First-principles data

Within PBEsol, rhombohedral Ni3C(10-10) (film thickness 6.5 Å) (remark: doubtful) is found to have a density of states within about 0.2 eV of the Fermi level of 0.595 states/eV per atom.

WMo2CrN4(11-20) (P-3m1, no. 164) (film thickness 7.0 Å) was studied in PBE (remark: doubtful), where its density of states within about 0.2 eV of the Fermi level equals 0.654 states/eV per atom.